First-principles data

hexagonal Ca1 H1 P1 Zn1 (space group P63mc) | DFT-r2SCAN | computed largest spacing between adjacent energy levels near the Fermi level: 1.207 eV | computed ε(lowest unoccupied) − ε(highest occupied): 1.207 eV
CdZn3STe3 (space group Pm), neutral Te vacancy (site 2 of 3), 32-atom cell | DD-r2SCANH | computed largest spacing between adjacent energy levels near the Fermi level: 2.269 eV | computed ε(lowest unoccupied) − ε(highest occupied): 2.269 eV
RbZnI3 (space group C2/m) | WC | computed largest spacing between adjacent energy levels near the Fermi level: 2.963 eV | computed ε(lowest unoccupied) − ε(highest occupied): 2.963 eV
In6Ga2PtO8 (space group Fm-3m), Co substituting for In, 1 in 12 | HISS | computed largest spacing between adjacent energy levels near the Fermi level: 0.756 eV | computed ε(lowest unoccupied) − ε(highest occupied): 0.756 eV | total spin moment per cell: 4 μ_B | maximum atom-resolved spin moment: 2.843 μ_B
Cd8S3Se5 (space group P3m1), neutral Cd vacancy (site 5 of 8), 48-atom cell | DFT-HSE06 (remark: doubtful: the moment doesn't fit the electron count, so bands are partly filled on this k-mesh) | computed largest spacing between adjacent energy levels near the Fermi level: 1.172 eV | computed ε(lowest unoccupied) − ε(highest occupied): 0.000 eV | total spin moment per cell: 1 μ_B | maximum atom-resolved spin moment: 0.452 μ_B
monoclinic ordered Sc0.5In0.5N (space group C2/c), Si replacing N (next to 3 In and 3 Sc), 1 of 16 replaced | DFT-PBEsol | computed largest spacing between adjacent energy levels near the Fermi level: 0.211 eV | computed ε(lowest unoccupied) − ε(highest occupied): 0.000 eV
Sc3Ga3Al2N8 (space group C2/m), As substituting for N (site 2 of 5), 1 in 24 | mBJ | computed largest spacing between adjacent energy levels near the Fermi level: 2.294 eV | computed ε(lowest unoccupied) − ε(highest occupied): 2.294 eV
monoclinic Al6 Hf1 Mg1 N8 (space group C2/m), In replacing Al (site 1 of 3), 1 of 12 replaced | B1WC | computed largest spacing between adjacent energy levels near the Fermi level: 2.576 eV | computed ε(lowest unoccupied) − ε(highest occupied): 2.576 eV